DFT results

amorphous In-Ga-Zn oxide (In:Ga:Zn = 1:3:2), In atom (bonded to 6 O at 2.04 to 2.27 Å), defect-free, quenched sample 5 by LAK on r²SCAN geometries (remark: such values missed their lab check, which had only other elements; a learned potential made the glass) -> nuclear quadrupole interaction constant C_Q(¹¹⁵In) -134 MHz
amorphous In-Ga-O with In:Ga = 1:1, In atom (bonded to 6 O at 2.10 to 2.27 Å), quenched sample no. 1, free of defects by r²SCAN with semicore states (remark: such values missed their lab check, which had only other elements; a learned potential made the glass) -> nuclear quadrupole interaction constant C_Q(¹¹⁵In) 200 MHz